adsorbate-free Ir(111), surface Ir atom (bonded to 9 Ir, and to Si of the adsorbate; level with the adsorbate-free surface's top heavy atom) beside intact adsorbed SiCl4, coverage 0.98 per nm²
functional: r2SCAN+rVV10
remark: at best metastable, as a reacted form is lower
shortest Ir-Ir bond distance: 2.71 Å
maximum bond distance r_max(Ir–Ir): 2.76 Å
Ir(surface)-Si(adsorbate) bond distance: 2.33 Å